Task: estimate the r2SCAN+U+rVV10 result for Ca2Mn2AsCl5 (R-3m).
Answer: net magnetic moment μ 0.0 μB/atom

Task: estimate the r2SCAN+rVV10 result for CsPbAs (R3m).
Answer: net magnetic moment μ 0.0 μB/atom

Task: estimate the r2SCAN+rVV10 result for KPbBi (P6_3mc).
Answer: net magnetic moment μ 0.0 μB/atom

Task: estimate the r2SCAN+U result for MnPd3O4 (P-43n).
Answer: net magnetic moment μ 0.0 μB/atom

Q: What does r2SCAN give for cubic KY3F10?
A: The net magnetic moment μ is 0.0 μB/atom.

Task: estimate the r2SCAN result for LiNi2B (R-3m).
Answer: net magnetic moment μ 0.0 μB/atom

Task: estimate the r2SCAN+rVV10 result for Mg(HSO4)F (Cc).
Answer: net magnetic moment μ 0.0 μB/atom

Q: What does r2SCAN give for Na4AgHgF8 (Cmmm)?
A: The net magnetic moment μ is 0.0 μB/atom.

Q: What does r2SCAN+rVV10 give for Ge2SeS (Pmn2_1)?
A: The net magnetic moment μ is 0.0 μB/atom.

Task: estimate the r2SCAN+rVV10 result for KLi(NO3)2 (R-3).
Answer: net magnetic moment μ 0.0 μB/atom

Task: estimate the r2SCAN result for NaMgF3 (P4/mbm).
Answer: net magnetic moment μ 0.0 μB/atom

Q: What does r2SCAN give for WCoB (Pnma)?
A: The net magnetic moment μ is 0.0 μB/atom.

Task: estimate the r2SCAN result for La3Tl (Pm-3m) (remark: the magnetic order is undecided).
Answer: net magnetic moment μ 0.3 μB/atom

Q: What does r2SCAN+rVV10 give for P (Im-3m)?
A: The net magnetic moment μ is 0.0 μB/atom.

Q: What does r2SCAN give for La2W3Mo2N9 (P4/mmm)?
A: The net magnetic moment μ is 0.0 μB/atom.

Task: estimate the PBE result for LiB2H7 (Cc).
Answer: net magnetic moment μ 0.0 μB/atom